Computed values

ordered GeTe0.5Se0.5, ultrathin sheet, +1% uniaxial strain along the shortest lattice vector by RPBE -> mean electron effective mass 0.12 m_e
La1 Lu1 Nb1 O8 Ta1 (space group No. 3), -1% (010) biaxial strain by LAK -> mean electron effective mass 2.98 m_e
GeSi5N8 (space group I-4), +2% biaxial strain in the (110) plane, other dimensions held by LDA -> mean electron effective mass 0.74 m_e
silica (SiO2) (space group No. 40), +2% (100) biaxial strain by WC -> mean electron effective mass 0.56 m_e; vs observed: SiO2 (amorphous): electron mass 0.5 m_e (film, tunnelling effective mass, thermally grown thin oxide, Fowler-Nordheim tunnelling)
cesium germanium bromide (CsGeBr3) (space group No. 221), at the lattice parameters of CsSnBr3 by r²SCAN -> mean electron effective mass 0.20 m_e
ordered MoS1.5Te0.5 (space group No. 156) by GLLB-SC -> mean electron effective mass 0.57 m_e
yttrium scandium indium nitride YSc2In2N5 (space group No. 71), +0.8% (001) biaxial strain by PBE -> mean electron effective mass 0.15 m_e
scandium gallium phosphide ScGaP2 (space group No. 156) by RPBE -> mean electron effective mass 0.82 m_e
lead mercury sulfide PbHgS2 (space group No. 156), at the lattice parameters of PbCdS2 by PBEsol -> mean electron effective mass 0.19 m_e
C2 Si1 Ti1 (space group No. 156), -2.4% (0001) biaxial strain by PBE (remark: doubtful) -> mean electron effective mass 0.39 m_e
Bi2Te2Se, sheet, +1.5% biaxial strain in its plane by PBE+D3 -> mean electron effective mass 0.09 m_e
chromium trioxide (CrO3) (space group No. 40) by PBE (remark: doubtful: the k-points may have missed a band edge, or a crossing of bands) -> mean electron effective mass 6.85 m_e
Br1 Cl5 Rb6 (space group No. 65) by PBEsol -> mean electron effective mass 0.35 m_e
β-sodium disulfide, under 6 GPa pressure by PBEsol -> mean electron effective mass 0.54 m_e
Cd1 Ge2 O7 Sn1 (space group No. 5), -1.6% (001) biaxial strain by LDA -> mean electron effective mass 0.24 m_e
ordered Ca0.5Sr0.5ZrO3 (space group No. 123) by PBE -> mean electron effective mass 0.52 m_e